Computed values

We ran HSE06 on a regular Al-O bond near the interface of Al2O3 on GaN(0001) (1.6 Å into the amorphous Al2O3 from interface 1, the Ga face, (0001), of GaN against Al2O3, total charge 0, reaction: among the atoms of Al-O + HF, a step that breaks O-Al, Al-O and O-Al and forms Ga-O, O-Al, O-Al, O-Al, Al-O and Al-F) (remark: one path at one site in one model; a more direct path may be much lower; not checked against measurements) and found that its apparent activation energy relative to the separated neutral site and gas-phase HF is 1.41 eV.

We ran HISS on regular Hf-O bonding site near the all-amorphous interface of HfO2 on In2O3 (2.0 Å into the amorphous HfO2 from interface 1, total charge 0, reaction: among the atoms of Hf-O + HF, a step that breaks O-H and forms O-H) (remark: one path at one site in one model; a more direct path may be much lower; an end point may not be fully relaxed; more than one step, with one saddle converged; not checked against measurements) and found that its apparent activation energy relative to the separated neutral site and gas-phase HF is -0.25 eV.